| Compound | Space group | System | Functional | Remark | Result |
|---|---|---|---|---|---|
| Q³ α-cristobalite SiO2(101) surface (4.9 SiOH nm⁻²) | - | band of the O-H stretch of weakly hydrogen-bonded OH bonded to Si (the higher in wavenumber of 2 such; one mode per cell) at the reacting site after the step Hf-O-H* + AlMe3 → Hf-O-AlMe2* + CH4 (earlier: HfCl4 binds at O-H and loses Cl as HCl, then H2O replaces the grafted group's Cl with OH, releasing HCl (three times)), simulation cell of 1.6 nm² | r2SCAN+rVV10 | not checked against measurements; the product may have lower forms | infrared intensity (per cell, field normal to the surface) 14 km/mol |
| Ta on Hf's site near the interface of monoclinic HfO2(001) on amorphous SiO2 | - | 1.0 Å into the monoclinic HfO2 from interface 2, at a site bonded to 7 O, Fermi level at the VBM of monoclinic HfO2, against bcc Ta and hcp Hf | HISS | one site in one model; a hybrid's energy for a metal is a doubtful reference; not checked against measurements | formation energy (charge +1) -2.01 eV; formation energy (charge 0) 3.39 eV; formation energy (charge -1) 9.85 eV |
| the reaction SiH3CH3* → CH3* + SiH3* on Si-terminated NbSi2(10-12) precovered with 7.8 CH3O per nm² | - | 1.53 nm² cell | harmonic transition-state theory on RPBE//rev-vdW-DF2 | the surface itself rearranges; an adsorbed state may be short-lived; the layer rearranges into a higher form than its reference, and a lower one may exist; only an estimate, as no saddle converged; the reactant is unbound in this method, so this means little | log10 of the forward rate constant in s⁻¹ (200 °C) -27.6; log10 of the forward rate constant in s⁻¹ (300 °C) -21.1; log10 of the forward rate constant in s⁻¹ (400 °C) -16.6 |
| gallium aluminum nitride (GaAl7N8) | Cm | point defect C_Al, at the 4b lattice site of an ordered alloy, with 4 nitrogen neighbours averaging 1.89 Å from the site, grown to favour this defect most, with carbon at a chemical potential of 0 eV and aluminum at -2.23 eV, taking the pure elements as zero | r2SCAN with HSE06 band edges | an unsure finite-size correction; not checked against measurements | formation energy with Fermi level at valence band top (charge -3) 20.06 eV |
| non-crystalline In-Zn oxide of metal composition In:Zn = 5:1 | - | O atom (bonded to 4 In; 3.65 Å from the defect) at interstitial H (charge +1; as a hydroxyl; nearest metals Zn at 2.5 Å, In at 2.6 Å, In at 2.6 Å, In at 3.0 Å and Zn at 3.2 Å) | r2SCAN meta-GGA | such values missed their lab check; a learned potential made the glass; the sign means little, as η is near 1 | quadrupole coupling C_Q of ¹⁷O 1.26 MHz; field-gradient asymmetry η 0.96 |
| polar Pca2₁ Hf0.5Zr0.5O2 containing Mg on 6.25% of cation sites together with compensating O-site vacancies on 3.12% of O sites | - | (111) film, in-plane biaxial strain -2%, a single quasi-random Hf15Zr15Mg2O62 configuration | r2SCAN+rVV10 | not checked against measurements | mean static permittivity (at fixed strain) 22.9; static permittivity normal to the film (at fixed strain) 24.8; mean optical permittivity 4.75; static permittivity along the long axis a (at fixed strain) 18.8; static permittivity along b (at fixed strain) 22.6; static permittivity along the polar axis c (at fixed strain) 27.5 |
| a parallel bilayer of GaSe in AbbA BccB stacking | - | under a vertical pressure of 1 GPa, sites lettered from the bottom, anions in capitals | rev-vdW-DF2 with spin-orbit coupling | not checked against measurements | mean electrostatic potential at the upper layer's atoms minus the lower's -34.6 mV |
| breaking of the Si-N bond by H2F3⁻(aq) in SiN_x modeled as the cluster Si(NH2)F2-NHSiH3 | - | with 3 extra explicit water molecules and 1 M etchant, via an associative route | PBE0-D3(BJ)/SMD//B3LYP-D4 | this method missed its lab check; another path, with a much lower barrier, may be taken instead; ωB97M-V's Si-N barriers are far below those from measured etch rates | Gibbs energy barrier at 25 °C (largest rise from the reactants or any minimum reached first) 36.4 kJ/mol; log10 of the Eyring rate per bond in s⁻¹ (25 °C, 1 mol/L of etchant) 6.4 |
| the reaction (CH3)2NNH2* → N(CH3)2* + NH2* on Ru(0001) precovered with 2.5 acac per nm² | - | 1.59 nm² cell, acac: acetylacetonate | rev-vdW-DF2 | - | N-N distance in the transition state (breaking bond) 1.92 Å; magnitude of the transition state's imaginary frequency (rigid slab) 368 cm-1; net Bader charge on the adsorbate in the transition state -0.06 e; zero-point correction to the forward barrier -0.10 eV |
| N-doped monoclinic HfO2 (P21/c) with N on 3.12% of anion sites and charge-compensating vacancies on 1.56% of O sites | - | in its most stable orientation for a coherent match to the (001) plane of the polar polymorph under -2% biaxial strain, Hf32O61N2 supercell | DFT-LDA | not checked against measurements | mean static permittivity (at fixed strain) 16.7; static permittivity normal to the film (at fixed strain, with its long axis along the film's normal and its twofold axis in the film's plane) 14.6; mean optical permittivity 5.11; lowest principal static permittivity (at fixed strain) 14.3; middle principal static permittivity (at fixed strain) 17.6; highest principal static permittivity (at fixed strain) 18.1 |
| magnesium oxide (MgO) | Fm-3m | nearest-neighbor B_Mg–B_Mg pair, charge -1, spin 1/2, about C2v symmetry, nucleus: Mg with 6 O at 2.03 to 2.18 Å, 2.67 Å from the atom with the most spin, mean of 4 alike | HSE06 hybrid DFT | the isotropic part lacks core polarization | isotropic ²⁵Mg hyperfine coupling a 0.97 MHz; axial ²⁵Mg hyperfine coupling b (A∥ = a + 2b) 0.11 MHz |
| RuCl4 adsorbed on the CH3CH(CH2)CH3-precovered Al-terminated RuAl(100) surface (2.8 CH3CH(CH2)CH3/nm²) | - | A = 1.07 nm² | RPBE//rev-vdW-DF2 | the same calculation in rev-vdW-DF2 missed its lab check on clean surfaces; the layer rearranges into a higher form than its reference, and a lower one may exist | adsorption energy (negative if bound) -3.24 eV; change in adsorption energy from the clean surface (positive if weaker) 2.26 eV |